Q: What does r2SCAN give for Ti₄Pt₄Ge₃Si in Pmm2?
A: The lowest optical phonon at the zone centre (negative if imaginary) is 82.16 cm⁻¹, the mean lattice thermal conductivity at 300 K is 23.22 W/(m K) and the mean lattice thermal conductivity at 300 K with a single isotope of each element is 23.70 W/(m K).

Q: What does PBEsol give for CaCd₂ZnSe₄ in R3m?
A: The volume is 28.0 Å³/atom.

Q: What does LDA give for AuB in P3̄m1?
A: The volume is 12.1 Å³/atom.

Task: estimate the LDA result for Cu₂ZnHfSe₄ in I4̄.
Answer: electron effective mass 0.51 m_e

Q: What does PBEsol give for Ba2SrIn in P4/mmm?
A: The elastic constant C13 is 11.18 GPa, the elastic constant C33 is 16.51 GPa, the elastic constant C44 is 12.74 GPa, the Drude plasma energy (mean over directions) is 2.390 eV, the Drude plasma energy (in the basal plane) is 2.693 eV and the Drude plasma energy (along c) is 1.621 eV.

Q: What does LDA (VWN) give for MgRuGa in Pmmm (+2.4% biaxial strain in the (100) plane)?
A: The density of states within about 0.2 eV of the Fermi level is 0.684 states/eV per atom and the mean Fermi velocity is 4.120 10⁵ m/s.

Q: What does r2SCAN give for Hf₂Zr₂GeSi in C2?
A: The density is 9.180 g/cm³, the mean distance to the nearest neighbour is 2.763 Å, the lattice constant a is 8.470 Å, the lattice constant b is 6.615 Å, the lattice constant c is 5.292 Å and the β of the conventional cell is 128.7 °.

Q: What does r2SCAN give for CuNb2S5O in P1 (remark: doubtful: two programs disagree under PBEsol)?
A: The shortest distance from O to its first shell of neighbours is 1.848 Å.